Calculations on Pt3PdGeSi3 in Pm (+3% (100) biaxial strain) with r2SCAN yield a longest Si bond length in the first coordination shell of 2.958 angstrom and a strain along the (100) plane normal of -2.546 %.
With PBEsol, we obtain for Na4AuTl3 in P-4m2 (remark: doubtful: it relaxed to a cell whose proportions differ from the given one's by over 8%) a computed band-gap energy of 0.00 eV.
With r2SCAN, we obtain for LaPd2Ga3 in P6/mmm (+2.4% biaxial (10-10) strain at constant perpendicular cell length) an avg. NN distance rNN of 2.782 angstrom, a min. Pd–1NN distance of 2.704 angstrom and a longest Pd bond length in the first coordination shell of 2.722 angstrom.
With PBE, we obtain for SrCuOS in Pmmm a crystal density of 4.473 g cm⁻³, an avg. NN distance rNN of 2.346 angstrom, a cell length a of 3.906 angstrom, a lattice constant b of 4.276 angstrom, a length of lattice vector c of 4.427 angstrom and a mean Sr-site bond distance (CN = 8) of 2.924 angstrom.